adlayer of tmeda on Al-terminated NiAl(100), 1.49 nm² cell, tmeda: tetramethylethylenediamine by RPBE//rev-vdW-DF2 (remark: not checked against measurements; lies above a mixture of thinner and denser layers in rev-vdW-DF2) -> average chemisorption or physisorption energy per adsorbate at 2.0 per nm², negative if bound 0.37 eV
layer of adsorbed CO on aluminum-terminated Ni₂Al₃ (10-11), 1.21 nm² cell by rev-vdW-DF2 (remark: not checked against measurements; the surface itself rearranges; a forced packing, past saturation) -> average chemisorption or physisorption energy per adsorbate at 14.1 per nm², negative if bound -0.56 eV
adlayer of COD on Rh(100), 1.82 nm² cell, cod: 1,5-cyclooctadiene by optB88-vdW//rev-vdW-DF2 (remark: not checked against measurements; a forced packing, past saturation) -> average chemisorption or physisorption energy per adsorbate at 4.4 per nm², negative if bound -0.39 eV, average chemisorption or physisorption energy per adsorbate at 5.0 per nm², negative if bound 0.80 eV